Calculated properties

Ba2LaInO5 (Cmc2_1, no. 36) by r2SCAN meta-GGA -> single-crystal elastic constant C44 42.8 GPa, single-crystal elastic constant C55 28.4 GPa, single-crystal elastic constant C66 43.5 GPa
24R-SiC by r2SCAN meta-GGA -> single-crystal elastic constant C11 523 GPa, single-crystal elastic constant C12 110 GPa, single-crystal elastic constant C13 52.2 GPa, single-crystal elastic constant C33 576 GPa, single-crystal elastic constant C44 176 GPa, single-crystal elastic constant C14 -14.1 GPa
AgGaSeS (Cc, no. 9) by r2SCAN meta-GGA -> single-crystal elastic constant C46 -2.3 GPa
FeAs4 (C222_1, no. 20) by r2SCAN meta-GGA -> single-crystal elastic constant C44 56.1 GPa, single-crystal elastic constant C55 79.0 GPa, single-crystal elastic constant C66 114 GPa